Simulation summary

rev-vdW-DF2 run on bare rutile TiO2(110), ordered monolayer of the thiol C6HF5S (R-SH → RS* + H*, R = pentafluorophenyl, H* on a surface anion) (remark: this kind of calculation missed its lab check; sensitive to the slab's thickness; at one density or more, not every molecule is bonded to the surface; at one density or more, protons moved, so the layer isn't quite the equation's product) finished: grafting density σ with minimum energy per molecule (σ = 2.09, 2.61 or 3.49) = 2.09 molecules/nm²
optB88-vdW on rev-vdW-DF2 geometries run on bare tetragonal SrTiO3(001), TiO2-ended, ordered monolayer of the sulfonic acid C4H10O3S (R-SO3H → RSO3* + H*, R = butyl, H* on a surface anion) (remark: this kind of calculation missed its lab check) finished: grafting density σ with minimum energy per molecule (σ = 2.2, 3.3 or 4.95) = 3.30 molecules/nm²
r²SCAN+rVV10 on rev-vdW-DF2 geometries run on Ta-terminated (0001) face of θ-TaN, ordered monolayer of the thiol C6H6S (R-SH → RS* + ½ H2, R = phenyl) (remark: this kind of calculation missed its lab check; at one density or more, a ring has leant over, and binds through its carbons) finished: grafting density σ with minimum energy per molecule (σ = 3.36, 3.84 or 4.48) = 3.36 molecules/nm²
rev-vdW-DF2 run on bare RuAl(110), ordered monolayer of the sulfonic acid C4H10O3S (R-SO3H → RSO3* + ½ H2, R = butyl) (remark: this kind of calculation missed its lab check; r2SCAN+rVV10's magnetism here may be an artefact) finished: most favorable packing density by energy per molecule (3.19 or 3.99) = 3.19 molecules/nm²
optB88-vdW on rev-vdW-DF2 geometries run on clean (001) surface of monoclinic ZrO2, ordered monolayer of the carboxylic acid C19H38O2 (R-COOH → RCOO* + H*, R = octadecyl, H* on a surface anion) (remark: this kind of calculation missed its lab check; at one density or more, includes a rearrangement of the surface) finished: most favorable packing density by energy per molecule (2.48 or 3.73) = 3.73 molecules/nm²
rev-vdW-DF2 run on adsorbate-free rutile-type SnO2(110), ordered monolayer of the thiol C7H8S (R-SH → RS* + H*, R = benzyl, H* on a surface anion) (remark: this kind of calculation missed its lab check; sensitive to the slab's thickness) finished: grafting density σ with minimum energy per molecule (σ = 2.33, 3.11 or 4.66) = 2.33 molecules/nm²
r²SCAN+rVV10 on rev-vdW-DF2 geometries run on clean Cu(110), ordered monolayer of the amine C4H11N (R-NH2 → RNH2*, R = butyl) (remark: this kind of calculation missed its lab check) finished: grafting density σ with minimum energy per molecule (σ = 3.72, 4.46 or 5.58) = 3.72 molecules/nm²
optB88-vdW on rev-vdW-DF2 geometries run on clean ZrN(100) surface, ordered monolayer of the carboxylic acid C19H38O2 (R-COOH → RCOO* + ½ H2, R = octadecyl) (remark: this kind of calculation missed its lab check) finished: grafting density σ with minimum energy per molecule (σ = 3.18, 3.82 or 4.77) = 3.82 molecules/nm²
BEEF-vdW on rev-vdW-DF2 geometries run on bare WC(0001), ending in W, ordered monolayer of the thiol C18H38S (R-SH → RS* + ½ H2, R = octadecyl) (remark: this kind of calculation missed its lab check) finished: grafting density σ with minimum energy per molecule (σ = 3.9, 4.55 or 5.47) = 3.90 molecules/nm²
r²SCAN+rVV10 on rev-vdW-DF2 geometries run on clean RuO2(110) surface, ordered monolayer of the phosphonic acid C8H19O3P (R-PO(OH)2 → RPO3H* + H*, R = octyl, H* on a surface anion) (remark: this kind of calculation missed its lab check; r2SCAN+rVV10's magnetism here may be an artefact; at one density or more, not every molecule is bonded to the surface; at one density or more, protons moved, so the layer isn't quite the equation's product; at one density or more, without spin, though the layer may be magnetic) finished: grafting density σ with minimum energy per molecule (σ = 2.55, 3.4 or 5.1) = 2.55 molecules/nm²
optB88-vdW on rev-vdW-DF2 geometries run on bare La2O3(0001) in its hexagonal polymorph, ordered monolayer of the alcohol C8H18O (R-OH → RO* + H*, R = octyl, H* on a surface anion) (remark: this kind of calculation missed its lab check; at one density or more, includes a rearrangement of the surface) finished: grafting density σ with minimum energy per molecule (σ = 2.99, 3.74 or 4.99) = 3.74 molecules/nm²
optB88-vdW on rev-vdW-DF2 geometries run on clean Ni(111), ordered monolayer of the alkyne C10H18 (R-C≡CH → RCC* + ½ H2, R = octyl) (remark: this kind of calculation missed its lab check) finished: grafting density σ with minimum energy per molecule (σ = 3.85, 4.81 or 5.5) = 3.85 molecules/nm²
BEEF-vdW on rev-vdW-DF2 geometries run on clean Rh(111), ordered monolayer of the thiol C7H8S (R-SH → RS* + ½ H2, R = benzyl) (remark: this kind of calculation missed its lab check) finished: grafting density σ with minimum energy per molecule (σ = 3.22, 4.02 or 4.6) = 4.02 molecules/nm²
r²SCAN+rVV10 on rev-vdW-DF2 geometries run on clean Al(111), ordered monolayer of the alkyne C14H26 (R-C≡CH → RCC* + ½ H2, R = dodecyl) (remark: this kind of calculation missed its lab check) finished: grafting density σ with minimum energy per molecule (σ = 3.63, 4.15 or 4.84) = 3.63 molecules/nm²
rev-vdW-DF2 run on clean Co(0001), ordered monolayer of the alkyne C12H5F17 (R-C≡CH → RCC* + ½ H2, R = 1H,1H,2H,2H-perfluorodecyl) (remark: this kind of calculation missed its lab check) finished: grafting density σ with minimum energy per molecule (σ = 2.72, 3.17 or 3.81) = 2.72 molecules/nm²
rev-vdW-DF2 run on bare Re(0001), ordered monolayer of the phosphonic acid C12H27O3P (R-PO(OH)2 → RPO3H* + ½ H2, R = dodecyl) (remark: this kind of calculation missed its lab check) finished: grafting density σ with minimum energy per molecule (σ = 3.81, 4.36 or 5.08) = 4.36 molecules/nm²